Calculated properties

(111) Cu3Au-type TiZn3 surface, 8.9 Å film by optB86b-vdW -> average DOS within approximately ±0.2 eV of the Fermi level 0.870 states/eV per atom
BiSbTe3 (space group R3m) by PBE+D3(BJ) -> heat of formation -0.18 eV/atom
GaAs by PBE+D3(BJ) -> B0 70 GPa; vs experimental value: bulk modulus 77 GPa (zincblende)
GeBi2Te4, atomically thin sheet, under +1% of biaxial strain in its plane by PW91 -> IP 5.24 eV